Computed values

Within HISS, the point defect N_i in wurtzite zinc oxide (P63mc) (total magnetic moment 1 μB for q = +2 and 2 μB for q = +1, metastable configuration at q = +2) (remark: one charge is never the lowest (negative U)) is found to have a ΔQ in the one-dimensional configuration coordinate diagram (+2/+1) of 4.14 amu^½ Å and a peak atomic displacement for the +2/+1 charge-state pair of 0.32 Å. An In atom (bonded to 4 O and 1 H; to 6 O without the defect; 1.82 Å from the defect) at an O vacancy holding one H (charge +1; as H on metal; the missing O was bonded to 3 In and 1 Zn; nearest metals In at 1.8 Å, In at 2.5 Å, In at 2.8 Å, In at 2.9 Å and Zn at 3.0 Å) in amorphous InGaZnO4 of low density (5.53 g/cm³) was studied in r2SCAN (remark: such values missed their lab check, which had only other elements; a learned potential made the glass), where its ¹¹⁵In quadrupolar coupling constant C_Q equals 205 MHz and its electric field gradient asymmetry parameter equals 0.55. The band of the antisymmetric N-H stretch of weakly hydrogen-bonded NH2 bonded to Si (one mode per cell) at the reacting site after the step N-H* + SiMe2(NMe2)2 → N-SiMe2(NMe2)* + HNMe2 on β-Si3N4(0001) with 6.0 NH2 and 6.0 NH per nm² (1.5 nm² cell) was studied in PBEsol (remark: the product may have lower forms), where its mean length of the bonds involved in the stretch equals 1.020 Å. the bcc tungsten (110) junction containing 7 hydrogen atoms per square nanometre at the interface (stacking from bottom to top, close-packed rows parallel) was studied in LAK + Landauer transport (remark: the same calculation in r2SCAN missed its lab check on sharp joins of pure metals; an idealized interface), where its areal resistance equals 0.587 fΩ m², its average probability of electron reflection equals 29.1 % and its areal Landauer conductance equals 0.4955 ×10¹⁵ S/m². The reaction C6H13S* → C6H12 + S* + H* at a full inhibitor layer of hexanethiol (bound by HexSH + OH* → C6H13S* + H2O; 4.2 per nm²) on amorphous HfO2 film surface with an areal OH density of 6.7/nm² (supercell area of 1.19 nm²) was studied in rev-vdW-DF2//r2SCAN+rVV10 (remark: r2SCAN+rVV10 missed its lab check on layers' densities and losses; one patch of a glass that a learned potential made), where its activation energy equals 2.11 eV, its reaction energy to the adsorbed products equals 1.04 eV, its ΔE_rxn to the separated products equals 1.90 eV and its energy cost of desorbing the volatile by-product equals 0.86 eV. Within PBE0-D3(BJ)//ωB97X-D3(BJ), the gas-phase dissociative electron attachment e⁻ + PCl2(OSiMe3) → PCl2⁻ + OSiMe3 (remark: not checked against measurements) is found to have a reaction threshold energy from thermochemistry at 0 K of 2.76 eV. Within r2SCAN, CeO2 (ceria) (Fm-3m) (fluorite structure, uniaxial tension along [111], all other stress components relaxed) (remark: not checked against measurements) is found to have an engineering strain corresponding to the ideal tensile strength of 15 %. Within r2SCAN, the 12 non-hydroxyl O atoms (those within 4 Å of the defect) at interstitial H (charge +1; as a hydroxyl; nearest metals Zn at 2.4 Å, In at 2.5 Å, In at 2.7 Å, Ga at 3.0 Å and In at 3.0 Å) in amorphous In-Ga-Zn oxide (In:Ga:Zn = 3:1:2) (remark: not checked against measurements; a learned potential made the glass; without the cell's charged background, about 0.2 eV higher per unit of positive charge) is found to have a mean O 1s ΔBE (initial state, same atoms, defective minus defect-free) of 0.09 eV. rock salt scandium arsenide (Fm-3m) was studied in RPBE + Boltzmann transport with electron-phonon scattering (remark: the same calculation in r2SCAN missed its lab check on Hall coefficients for a constant mean free path), where its ordinary Hall coefficient R0 in the weak-field limit at 295 K (negative for electron-like carriers) equals 1.62 ×10⁻¹⁰ m³/C and its μ_Hall (T = 295 K, e-ph scattering only) equals 8.7 cm² V⁻¹ s⁻¹. Within r2SCAN + Boltzmann transport with a constant mean free path, IrTiSi (Pnma) (r2SCAN-optimized geometry with lattice parameters b < a < c) (remark: not checked against measurements) is found to have a three-axis average of the transverse orbital MR at a field-mean free path product of 100 T nm of 1.0 %, a three-axis average of the transverse orbital MR at a field-mean free path product of 1000 T nm of 38 %, a longitudinal orbital magnetoresistance Δρ/ρ at Bℓ = 100 T nm, averaged over three axes of 0.68 % and a longitudinal orbital magnetoresistance Δρ/ρ at Bℓ = 1000 T nm, averaged over three axes of 20 %. Within ωB97M-V//r2SCAN+rVV10, the reaction Zr(CH3)4* → Zr(CH3)4(g) at the added Zr atom (originally bonded to 6 F) on (100) surface of β-ZrF4 with one ZrF4 unit added (cell area 1.54 nm²) (remark: not checked against measurements) is found to have an E_des(etch product) of 1.39 eV. Within r2SCAN, the point defect Mg_Zr in monoclinic zirconia (P21/c) (charge -2, atom: O with 2 Zr at 2.00 to 2.09 Å and 1 Mg at 2.08 Å, 2.1 Å from the defect) is found to have a ground-state q_Bader(O) of -1.32 e and an O Bader charge variation ΔQ with respect to the perfect lattice of -0.02 e. the Si(NHSiH3)2(NH2)-NH2 + H2O reaction in aqueous solution (H2PO4⁻-assisted Si–N cleavage, silicon nitride cluster model) (plus 3 explicit H2O, etchant conc. 1 M, proceeding associatively) was studied in PBE0-D3(BJ)/SMD//B3LYP-D4 (remark: this method missed its lab check), where its relative Gibbs energy of the pre-reactive complex (25 °C, separated reactants as zero) equals 9.4 kJ mol⁻¹, its ΔG‡(TS1) vs. separated reactants (Si–O formation, 25 °C) equals 34.8 kJ mol⁻¹, its ΔG of the first intermediate (adduct) vs. separated reactants at 25 °C equals -16.3 kJ mol⁻¹, its Gibbs energy ΔG of transition state 2 (transfer of hydrogen) relative to the infinitely separated reactants at 25 °C equals 27.4 kJ mol⁻¹, its ΔG of the second intermediate vs. separated reactants (adduct, 25 °C) equals -30.8 kJ mol⁻¹ and its Gibbs free energy of TS3 (Si-O bond formation) relative to the separated reactants at 25 °C equals 18.0 kJ mol⁻¹. a regular Si-O bond near the interface of SiO2 on Si0.5Ge0.5(001) strained to Si (0.6 Å into the Si0.5Ge0.5 from interface 1, total charge 0, reaction: Si-O + H2 → Si-H + H-O) was studied in RPBE + transition-state theory with a kT/h prefactor (remark: one path at one site in one model; the reactants have a lower arrangement; not checked against measurements), where its decadic logarithm of the forward rate constant in 1/s, corrected for zero-point energy, at 125 °C equals -14.8 and its decadic logarithm of the forward rate constant in 1/s, corrected for zero-point energy, at 400 °C equals -3.3. Within r2SCAN-D4//ωB97X-D3(BJ), the gas-phase ion-pair formation e⁻ + CHFClBr → CFClBr⁺ + H⁻ + e⁻ (remark: not checked against measurements) is found to have a reaction threshold energy from thermochemistry at 0 K of 11.31 eV. [InF2(OH)(H2O)3]⁰(aq) (singlet state, octahedral geometry) was studied in B3LYP-D4/C-PCM with no outer waters, where its O–H bond length of the H with the most positive partial charge equals 0.972 Å, its zero-point vibrational energy (ZPVE) equals 231.3 kJ mol⁻¹ and its coordination number of the In center equals 6. Within DD-RSH-CAM, the point defect Zn_i in rutile magnesium fluoride (P42/mnm) is found to have a shortest Zn–F bond length, q = +1 of 1.94 Å and a shortest Zn–F bond length, q = 0 of 2.26 Å. the loss of I⁻ from ZnFI on gas-phase electron attachment to leave neutral ZnF was studied in r2SCAN-D4//ωB97X-D3(BJ) (remark: not checked against measurements), where its reaction threshold energy from thermochemistry at 0 K equals 0.23 eV. Within PBE0-D3(BJ) on r2SCAN+rVV10 geometries, one Ar atom in phosphosilicate glass (P/Si molar ratio 0.125, simulated as Si32P4O74) (lowest-energy site in one cell, centered 3.02 Å from the nearest atom of the pristine glass, shortest contact Ar–O 3.16 Å) (remark: not checked against measurements; the glass is a bond-switching model) is found to have a solution energy E_sol (gas-phase reference, negative = bound) of -0.18 eV. A surface Mg atom (bonded to 5 O, and to O of the adsorbate; 0.1 Å above the adsorbate-free surface's top heavy atom; one of 2 alike) beside intact adsorbed acetylacetone (enol) on clean (100)-oriented MgO surface (adsorbed at an areal density of 0.71/nm²) was studied in PBEsol ΔSCF on r2SCAN+rVV10 geometries (remark: at best metastable, as a reacted form is lower), where its Mg 2p3/2 binding energy shift relative to the substrate peak equals 0.59 eV. a shorted PbTiO3-based FeCAP (P4mm phase, (001) orientation) with Pt(001) electrodes (17 cation planes thick, ending in PbO, fcc Pt strained to fit the film, abrupt single-domain model, with La in place of all the outermost cations at its top interface, polarized toward the top interface, planes counted from the interface that the polarization points away from) was studied in r2SCAN+rVV10 (remark: not checked against measurements), where its LDOS at EF (cation plane 1) equals 0.13 per eV per cation, its LDOS at EF (cation plane 2) equals 0.049 per eV per cation, its LDOS at EF (cation plane 3) equals 0.0057 per eV per cation, its LDOS at EF (cation plane 4) equals 0.0037 per eV per cation, its LDOS at EF (cation plane 5) equals 0.00014 per eV per cation and its LDOS at EF (cation plane 6) equals 0.00024 per eV per cation. The point defect Si_i in zinc blende ZnSe (F-43m) was studied in HSE06 (remark: a lower state may be missing; this method missed its lab check), where its lowest thermodynamically stable charge state equals 0.00 e. SiClN(CH3)2* decomposition to SiN(CH3)2* + Cl* on the Si termination of C49-TiSi2(021) in the a < c < b cell setting was studied in harmonic transition-state theory on r2SCAN+rVV10//rev-vdW-DF2 (remark: the same calculation in rev-vdW-DF2 missed its lab check on barriers), where its log10 of the forward rate coefficient in s⁻¹ at 200 °C equals 6.9, its log10 of the forward rate coefficient in s⁻¹ at 300 °C equals 8.2, its log10 of the forward rate coefficient in s⁻¹ at 400 °C equals 9.0 and its log10 of the reverse rate coefficient in s⁻¹ per surface site at 300 °C, for unit coverages of the reacting species equals 2.0. The reaction Si-N + NH3 → Si-NH2 + H-N of one molecule with one Si-N bond in Hf2Si2O5N2 glass (one representative scissile bond of 1.7 Å making angles of 122° and 123° at N, first shells: 2 O and 2 N around the attacked Si, 3 Si around the leaving N) was studied in r2SCAN on r2SCAN+rVV10 geometries (remark: the same calculation in r2SCAN+rVV10 missed its lab check on reaction energies; a learned potential made the glass; other bonds change too; the search is unsure in glasses with a metal; the attacked bond doesn't fully break), where its ΔEr with respect to the isolated gas molecule and the empty glass host (exothermic if < 0) equals 1.15 eV. SiCl3N(CH3)2* dissociation to SiCl2N(CH3)2* + Cl* on the CoSi2(110) surface exposing both Co and Si was studied in RPBE//rev-vdW-DF2 (remark: the reactant is unbound in this method, so this means little), where its intrinsic activation energy of the surface step, from the adsorbed reactant equals 0.82 eV. gaseous MeCpH (name: 1-methylcyclopentadiene) was studied in binary-encounter-Bethe (BEB) theory on Hartree-Fock orbitals with an ωB97M-V threshold, where its total electron ionization (EI) cross-section maximum equals 13.9 Å². The reaction Si-O + H2O → Si-OH + H-O of one molecule with one Si-O bond in OSG (SiCOH) with one methyl group per three Si atoms (modeled as Si30C10O55H30) (one site selected for low final-state energy, d(Si–O) = 1.63 Å, ∠Si–O–Si = 151°, attacked Si with 3 O and 1 C neighbors, leaving O with 2 Si) was studied in r2SCAN+rVV10 (remark: the glass is a bond-switching model), where its ZPE correction to the energy of the reactant complex (relative to the isolated molecule and pristine glass) equals 0.12 eV, its change in zero-point energy from the isolated gas molecule and empty glass to the transition state equals -0.01 eV and its ZPE correction to ΔE_rxn (relative to the separated gas molecule and glass) equals 0.10 eV. monoclinic (P21/c) Hf0.5Zr0.5O2 with Sc on 6.25% of the cation sites and compensating vacancies on 1.56% of the O sites (clamped to the polar phase's (001) plane at -3% biaxial strain, in its own lowest orientation, one quasi-random Hf15Zr15Sc2O63 cell) was studied in LDA (remark: not checked against measurements), where its min(apc, bpc, cpc) equals 4.846 Å, its intermediate-length cell edge in the pseudocubic setting equals 5.031 Å and its largest pseudocubic lattice parameter equals 5.354 Å. C_B-O_N in BN (boron nitride) (F-43m) (charge 0, atom: O with 3 B at 1.51 Å, part of the defect) was studied in r2SCAN ΔSCF (remark: such values missed their lab check), where its O 1s core-level shift with respect to O_N in the +1 charge state equals -2.12 eV, its initial-state O 1s binding-energy shift with respect to the O_N defect with charge +1 equals -2.58 eV and its final-state contribution to the O 1s core-level shift relative to O on the N site in charge state +1 equals 0.46 eV. Within r2SCAN, missing N atom near the interface of a Si3N4 film on Si(111) (layer: amorphous Si3N4, distance from interface 2: 2.9 Å, bonded atoms: 3 Si) (remark: one site in one model; shallow levels aren't counted; includes a wider rearrangement of the stack) is found to have a Fermi-level-independent charge state within the band gap of Si of -1 e. dissociative electron capture by gaseous VO(OH) to form the VO⁻ anion and neutral OH was studied in ωB97M-V//ωB97X-D3(BJ) (remark: not checked against measurements), where its reaction threshold energy from thermochemistry at 0 K equals 3.42 eV. Within RPBE ΔSCF on r2SCAN+rVV10 geometries, a surface Mo atom (bonded to 2 O and 10 Mo, and to Cl of the adsorbate; 1.1 Å below the adsorbate-free surface's top heavy atom; one of 2 alike) beside the adsorbed product of the step HfCl4 → HfCl3* + Cl* on Mo(110) surface with a 1/2 ML (2×1) oxygen overlayer in threefold sites (adsorbed at an areal density of 0.89/nm²) (remark: its lab check passed, but had no case like this; the product may have lower forms) is found to have a Mo 3d5/2 core-level binding energy relative to EF (calibrated against one experimental peak) of 228.24 eV and a Mo 3d5/2 binding energy shift relative to the substrate peak of 0.34 eV.